Computed values

With GGA-PBEsol, we obtain for Au6InO8 (Fm-3m) a volume of 16.3 Å³/atom.